Simulation summary

NaSr2Co8Al6Si2 (space group P4/mmm) by DFT-r2SCAN => Wulff-shape surface energy Σγ_hkl A_hkl/ΣA_hkl 0.58 J/m^2, dominant facet family's share of the equilibrium crystal shape (ECS) area 76 %, flatness of the crystal's equilibrium form 5.85, elongation of the Wulff shape 1, energy of formation for a particle 5 nanometres in size -0.323 eV atom⁻¹
As2Ge17Sn (space group No. 160) by r2SCAN+rVV10 => Wulff-shape surface energy Σγ_hkl A_hkl/ΣA_hkl 0.49 J/m^2, dominant facet family's share of the equilibrium crystal shape (ECS) area 71 %, flatness of the crystal's equilibrium form 4.71, elongation of the Wulff shape 1
Ir20Y23 (space group No. 164) by DFT (LDA) => Wulff-shape surface energy Σγ_hkl A_hkl/ΣA_hkl 1.24 J/m^2, dominant facet family's share of the equilibrium crystal shape (ECS) area 48 %, flatness of the crystal's equilibrium form 1.76, elongation of the Wulff shape 1, equilibrium crystal shape (ECS) sphericity Ψ 0.84, energy of formation for a particle 5 nanometres in size -0.551 eV atom⁻¹
Si26Tl3 (space group No. 160) by r2SCAN+rVV10 (remark: with most of the surface rearranged) => Wulff-shape surface energy Σγ_hkl A_hkl/ΣA_hkl 0.74 J/m^2, dominant facet family's share of the equilibrium crystal shape (ECS) area 66 %, flatness of the crystal's equilibrium form 3.75